DFT results

a near-interface Ge dangling bond with two Si and one Ge back-bonds at SiO2 on strain-relaxed Si0.5Ge0.5(001) (0.9 Å into the Si0.5Ge0.5 from interface 1, total charge 0, reaction: Ge• + HCl → Ge-Cl + H) was studied in hybrid DFT (HSE06) (remark: one path at one site in one model; the released atom ends up bonded, not free; an end point may not be fully relaxed; the path dips below its start; not checked against measurements), where its EIS relative to neutral DB + HCl(g) equals 1.02 eV.
Within HSE06 ΔSCF, a Ga atom (bonded to 1 O at 1.86 Å, 1 Cl at 2.22 Å and 2 As at 2.41 to 2.42 Å; bonded to the added Cl; 0.8 Å into the GaAs from the interface) at a Ga dangling bond (backed by two As and one O) with added Cl (charge 0; 0.2 Å into the GaAs from the interface) in a stack of Al2O3 on gallium-terminated (001) GaAs (remark: atoms' shifts narrowly missed their lab check; one small model of the interface) is found to have a Ga 2p CLS vs. the same atom with the defect absent of 0.48 eV.
A Zn atom (bonded to 5 O at 1.98 to 2.30 Å) in amorphous indium gallium zinc oxide with an atomic ratio of In:Ga:Zn = 3:2:1 (defect-free, quenched sample 5) was studied in r2SCAN with semicore states (remark: such values missed their lab check; a learned potential made the glass), where its electric quadrupole interaction constant C_Q(⁶⁷Zn) equals 19.0 MHz.
Li on Al's site next to a vacancy of N in wurtzite AlN (P63mc) (charge -2, spin 1/2, about Cs symmetry, nucleus: Al with 3 N at 1.90 to 1.92 Å, with the most spin) was studied in hybrid DFT (HSE06) (remark: the isotropic part lacks core polarization), where its isotropic hyperfine parameter a for ²⁷Al equals 464 MHz and its ²⁷Al anisotropic hyperfine constant b (A∥ = a + 2b) equals 24.9 MHz.